DFT results

formula; space group; system; theory; remark; result
Hf2Zr2SnS10; C2/m, monoclinic; isolated sheet, 1L; r2SCAN+D3(BJ); -; electron effective mass 0.46 electron masses
(11-20) RhPd2In6 surface; P-3m1, trigonal; 8.9 Å thick film; r²SCAN; -; surface energy 0.9 J/m²
InWO4F; C2/m, monoclinic; neutral point defect v_O (site 1 of 3), supercell size: 42 atoms, reference: pure elements; r2SCAN+D3(BJ)-ATM; -; formation energy 4.7 eV
(11-20) InMnVF6 surface; P312, trigonal; 11.0 Å thick film; HSE; -; ionization energy 6.4 eV
LiCrS2; C2/m, monoclinic; neutral point defect Li_i, simulation box of 32 atoms; rMS-RPBEl; doubtful; "net spin moment of the cell 0.362 μB; largest spin moment on one atom 2.843 μB"
KRb5Br6; Cm; -; GGA-PBEsol; -; "hole mass (harmonic mean over directions) 1.387 m_e; shear modulus (Hill average) 6.55 GPa; Young's modulus (Hill average) 16.97 GPa; highest zone-centre vibration of the computed cell 113.9 cm⁻¹; energy of mixing from RbBr and KBr in the R3m structure 0.664 meV/atom; Poisson's ratio (Hill average) 0.296"
Sc3RhAl3Sn2; P-62m, hexagonal; -; r²SCAN; -; calculated band gap 0.0 eV
Ta5VPt2; P-4m2; Pd substituting for Pt, 1 in 8; r2SCAN+D3(BJ)-ATM; -; "density of states within about 0.4 eV of the Fermi level 0.841 states/eV per atom; spin polarisation near the Fermi level 11.80 %; net spin moment of the cell 3.931 μB; largest spin moment on one atom 1.255 μB"
MgHfBi; -; (100)-oriented slab, ~11 Å thick ({110} of the parent tetragonal lattice), outermost Mg replaced by Cd; optPBE-vdW; -; density of states within about 0.2 eV of the Fermi level 0.430 states/eV per atom
Zn2Al3; P-3m1, trigonal; neutral point defect B_i, 35-atom supercell, Al-rich conditions; DFT-LDA; doubtful: it includes the strain energy of another functional's geometry; formation energy 0.4 eV
Mg2CdHg2Te5; C222, orthorhombic; -; vdW-DF-cx; doubtful: it includes the strain energy of another functional's geometry; energy of mixing from Mg2Cd3Te5 and Mg2Hg3Te5 in the I-4m2 structure -0.989 meV/atom
Ba3LaO4; I4/mmm; (100) surface, 13.4 Å film; N12; doubtful: it includes the strain energy of another functional's geometry; surface energy 0.3 J/m²
(100) CdHg2STe2 surface; Cmc2_1, orthorhombic; 13.3 Å thick film; TASK; -; ionization energy 5.5 eV
KCrS2 (potassium chromium disulfide); R3m, rhombohedral; -; LAK; -; "calculated widest gap near the Fermi level 2.042 eV; calculated gap between filled and empty levels 2.042 eV"
FeCo2Ni4; R3m; Li substituting for Ni (next to 3 Co and 9 Ni), 25% Li; r²SCAN; -; "lattice constant a 2.478 Å; lattice constant c 43.67 Å; mean distance from the doped site to its 12 nearest neighbours 2.546 Å; change in volume per atom 2.864 %"
CaMnFeSi2; I-4m2; Pt substituting for Fe, 1 in 5; PBEsol+DMFT; -; "largest lasting moment of a d shell in the paramagnet 2.342 μB; largest instantaneous moment of a d shell 2.824 μB"
B2 PdCu; Pm-3m, cubic; point defect Ti_Pd, substitution level 1/16; r²SCAN; -; substitution energy -1.1 eV
TaAg; Pm-3m; -; r²SCAN; -; "density 13.61 g/cm³; mean distance to the nearest neighbour 2.839 Å; mean distance from Ta to its 8 nearest neighbours 2.839 Å; mean distance from Ag to its 8 nearest neighbours 2.839 Å"
NaNiO2 (sodium nickel dioxide); Pmmn, orthorhombic; (100) slab, 7.0 Å thick film; HSE; -; largest spin moment on one atom 1.592 μB
Al3PAs2; Cmc21; -; HSE; -; formation energy -0.7 eV per atom
(010) SrMg3SnN4 surface; Cm, monoclinic; 3.4 Å thick film; WC; -; ionization energy 3.2 eV
FeSi-type PdAl; -; point defect Sn_Al, substitution level 1/16; vdW-DF-cx; doubtful: it includes the strain energy of another functional's geometry; substitution energy 1.0 eV
(001) Pd2Au3In2 surface; C2/m, monoclinic; 13.2 Å thick film; r²SCAN; -; work function 4.7 eV
Ca2AgInSe4; I-42m, tetragonal; -; HSE; -; "shear modulus (Hill average) 7.19 GPa; Young's modulus (Hill average) 20.29 GPa; elastic constant C11 43.61 GPa; elastic constant C12 36.08 GPa; elastic constant C13 34.86 GPa; elastic constant C33 44.76 GPa"
ScHfP2; I41/amd; Zr substituting for Hf, 1 in 8; HSE; -; substitution energy -0.3 eV
LaYGa2O6; R32, rhombohedral; -; SevenNet-0 (machine-learned potential); -; formation energy -2.7 eV per atom
(11-20) CdHgZn3Te5 surface; R3m, rhombohedral; 6.6 Å thick film; PET-OMat-S (machine-learned potential); -; surface energy 0.2 J/m²
(11-20) CsLiZrF6 surface; P312, trigonal; 8.2 Å thick film; GGA-PBEsol; -; electron affinity 2.5 eV
(010) Bi3InTe6 surface; Cmc2_1, orthorhombic; 7.6 Å thick film; PBEsol+D3(BJ); -; electron affinity 4.3 eV
InGaAl2O6; R3m, rhombohedral; point defect Zn_Ga, substitution level 1/4; GGA-PBEsol; -; substitution energy 2.8 eV
Ba2FeSe; P21/m; -; SOGGA; -; magnetic moment 0.6 μB per atom
GaSBr; Pmn2_1, orthorhombic; point defect Al_Ga, substitution level 1/8; rVV10; -; substitution energy -1.1 eV